Calculated properties

| Crystal | Symmetry | Case | Theory | Remark | DOS within ~0.4 eV of E_F [states/eV per atom] |
|---|---|---|---|---|---|
| Pt2Si | I4/mmm | Ga substituting for Pt, 3.12% Ga | HSE06 | - | 0.239 |
| Sr₂AuZn₃ | Fmmm, No. 69 | - | HSE06 | - | 0.530 |
| Mo₈Ru | I4/mmm, No. 139 | - | optB88-vdW | - | 0.880 |
| Hf₂Zr₂TaS₁₀ | P-3m1, No. 164 | point defect V_S⁰ (site 2 of 5), 45-atom simulation cell | LDA | - | 0.185 |
| NiZn₁₃ | C2/m, No. 12 | - | LDA | - | 0.233 |
| LaYAuSi₃ | Fmmm, No. 69 | point defect V_Y⁰, 24-atom simulation cell | mTASK | - | 0.311 |
| ZrTe | P-6m2, No. 187 | - | r2SCAN | - | 0.224 |
| Ti₁₀Ge₇ | P-31m, No. 162 | point defect Ta_Ti (site 2 of 3), 1 in every 20 substituted | PBEsol | - | 0.697 |
| Mg₅In₆Al | Immm, No. 71 | point defect Mg_In⁰ (next to 1 Al, 4 In and 7 Mg), 36-atom simulation cell | r2SCAN | - | 0.375 |
| NbWMo₁₄ | P4/mmm, No. 123 | point defect Hᵢ⁰, 32-atom simulation cell | rev-vdW-DF2 | - | 0.626 |
| Hf₂TiMoN₂ | Amm2, No. 38 | - | MS-PBEl | - | 0.510 |
| BaPd2P2 | Cmme | Pt substituting for Pd (4-fold site), 1 in 12 | PBEsol | - | 0.517 |
| ZrTiPt2Si2 | Pmc21 | - | HISS | doubtful: the average over energy may be far from the value at the Fermi level itself, and can even change the other way | 0.150 |
| Ta₃WTi₂C₆ | P-1, No. 2 | - | r2SCAN | - | 0.325 |
| Sr₂TaNb₄O₉ | P4/mmm, No. 123 | - | HSE03 | - | 0.133 |
| V₃W₂Al | P4/mmm, No. 123 | - | revTPSS | - | 0.839 |